DFT results

AlEt3 adsorbed on chlorinated monoclinic HfO2(-111), with 2.3 terminal Cl and 6.9 bridging Cl per nm², coverage 0.76 per nm², intact
functional: HSE06-D3//r2SCAN+rVV10
remark: not checked against measurements; counts from the monomer, though the vapour can be largely dimers
adsorption energy E_ads (negative = exothermic): -0.98 eV

SiH2Cl2 adsorbed on the CH2CHCH2-precovered (3.4 nm⁻²), Co/Si-terminated CoSi(100) surface, 1.17 nm² cell
functional: RPBE//rev-vdW-DF2
remark: the same calculation in rev-vdW-DF2 missed its lab check on clean surfaces; the layer rearranges into a higher form than its reference, and a lower one may exist; an adsorbed state may be short-lived; it may split as it lands
E_ads (negative if bound): 0.72 eV
change in adsorption energy relative to the clean surface (positive = weaker binding): 1.44 eV